AlB3N4 (space group P-4m2), -1.5% biaxial strain in the (110) plane by GFN1-xTB (tight binding) (remark: doubtful) => electron effective mass 2.08 electron masses
trigonal GeSn2SSe2 (space group P3m1) by LDA => formation energy -0.39 eV per atom
hexagonal VSe (space group P6_3/mmc), on the lattice of VP by WC (remark: doubtful) => mean Fermi velocity 3.769 10⁵ m/s
Ba2BiNbO6 (space group P4/mmm), at 10 GPa by r2SCAN+D3(BJ)-ATM => density of states within about 0.2 eV of the Fermi level 0.132 states/eV per atom
monoclinic Mg5Cu2O7 (space group C2/m) by HSE03 => largest spin moment on one atom 0.774 μB
monoclinic PdBi2MnO6 (space group C2/c) by PBE+U => formation energy -1.50 eV per atom
orthorhombic In3N2Sb (space group Imm2) by r2SCAN+rVV10 => density of states within about 0.2 eV of the Fermi level 0.182 states/eV per atom
monoclinic Ta3VO8 (space group P2/m), -1% biaxial strain in the (001) plane by CHGNet 0.3.0 (machine-learned potential) => volume 12.1 Å³ per atom